Task: estimate the PBE result for Li3Si (space group P42/mnm).
Answer: density 1.09 g/cm³, energy above competing phases 86 meV/atom, cohesive energy 2.52 eV/atom and states at Fermi level 0.33 per eV per atom